monoclinic Al8HfSc3 in Cm, No. 8, neutral V_Sc defect (next to 12 Al, 1 Hf and 3 Sc), 36-atom supercell, elemental reference states | DFT-r2SCAN | defect formation energy 2.86 eV
rhombohedral C4MoTi2Zr in R3m, No. 160 | PET-OMAD-S (machine-learned potential) | shear modulus (Hill average) 164.6 GPa | Young's modulus (Hill average) 406.2 GPa | elastic constant C11 465.0 GPa | elastic constant C12 132.0 GPa | elastic constant C13 164.4 GPa | elastic constant C33 438.4 GPa
triclinic AgAu3O4 in P-1, No. 2 | MACE-MPA-0 (machine-learned potential) | volume 16.5 Å³ per atom
tetragonal bismuth(III) oxychloride, two-dimensional (2D) nanosheet, 2 ML | DFT (LDA) | calculated band gap 2.53 eV [measured: bulk BiOCl (P4/nmm): band gap = 3.2 eV (indirect)]
A15 IrNb3, Pt_Ir defect, with 25% platinum | DFT-PBEsol | density of states within about 0.4 eV of the Fermi level 0.822 states/eV per atom
pilsenite (Bi4Te3), (11-20) facet, film 9.0 angstroms in thickness | DFT-r2SCAN (remark: doubtful: it includes the strain energy of another functional's geometry) | surface energy 0.42 J/m²
UH2O4 in Cmce, N substituting for O (2-fold site), 1 in 24 | DFT-HSE06 | calculated widest gap near the Fermi level 1.970 eV | calculated gap between filled and empty levels 1.792 eV | net spin moment of the cell 1 μB | largest spin moment on one atom 0.599 μB
trigonal CN2TiZr2 in P3m1, No. 156, Ta_Zr defect (next to 3 C and 3 N), 1-in-8 replacement | vdW-DF-cx (remark: doubtful: it includes the strain energy of another functional's geometry) | substitution energy 0.99 eV
CuTeSe in P213, (001) surface, 9.4 Å film | DFT (LDA) | work function 5.24 eV
scheelite-type scandium orthovanadate in I4_1/a, No. 88, La_V defect, 1-in-8 replacement | DFT-r2SCAN | lattice constant a 4.946 Å | lattice constant c 10.70 Å | mean distance from the doped site to its 4 nearest neighbours 2.260 Å | change in volume per atom 4.667 %
BaPtSn3 in Fmm2 | DFT-r2SCAN | elastic Debye temperature 208.0 K
hexagonal PdSrTe in P-6m2, No. 187, neutral V_Te defect (site 2 of 2), 36-atom supercell, elemental reference states | PET-MAD-S 1.6 (machine-learned potential) | defect formation energy 3.67 eV
monoclinic BiIrP in P2_1/c, No. 14 | DFT-PBEsol (remark: doubtful) | mean electronic relative permittivity 34.43 | long-wavelength refractive index (mean over directions) 5.868
TaW5Mo4 in P4/mmm, neutral W vacancy (site 2 of 3), 40-atom cell, from the pure elements | DFT-PBEsol | defect formation energy 3.49 eV
CaYRhPd in F-43m, Au substituting for Pd, 1 in 8 | DFT-r2SCAN | substitution energy -0.15 eV
tetragonal AuBr4K2 in P4/mmm, No. 123 | DFT-r2SCAN | calculated band gap 0.00 eV
monoclinic strontium tungsten oxide (SrWO4) in C2/c, No. 15, Ti_Sr defect, 1-in-4 replacement | DFT-HSE06 | calculated widest gap near the Fermi level 3.586 eV | calculated gap between filled and empty levels 0.932 eV | net spin moment of the cell 2 μB | largest spin moment on one atom 1.099 μB
tetragonal Ge2Ni2PdPt in P4mm, No. 99, Cu_Pd defect, 1-in-4 replacement | r2SCAN+SOC | density of states within about 0.4 eV of the Fermi level 0.281 states/eV per atom
tetragonal Al4Ni5Zr in P4/mmm, No. 123 | EAM (force field) | lowest optical phonon at the zone centre (negative if imaginary) 65.24 cm⁻¹
tetragonal AgPt4Zn5 in P4/mmm, No. 123, (101) facet, film 8.4 angstroms in thickness | r2SCAN+SOC (remark: doubtful: it includes the strain energy of another functional's geometry) | surface energy 1.66 J/m²
monoclinic CuPt5 in C2/m, No. 12, (110) facet, film 8.0 angstroms in thickness | WC | work function 5.36 eV
Ba5SrLa2In8 in I4/mmm | DFT-HSE06 | calculated band gap 0.00 eV
tetragonal Ir2ScZr in P4/mmm, No. 123 | DFT-HSE06 | density of states within about 0.4 eV of the Fermi level 0.396 states/eV per atom
monoclinic As2LiO7Sc in C2, No. 5, neutral V_O defect (site 2 of 4), 33-atom supercell, elemental reference states | MACE-MPA-0 (machine-learned potential) | defect formation energy 2.29 eV